First-principles data

crystal & symmetry & theory & remark & ΔH_mix relative to WGe2 (I4/mmm) and WAl2 (I4/mmm) [meV per atom] \\
\hline
Al3W2Ge & No. 38 & DFT (r2SCAN) & doubtful: the cell and its end members may not have kept one structure & -27.46 \\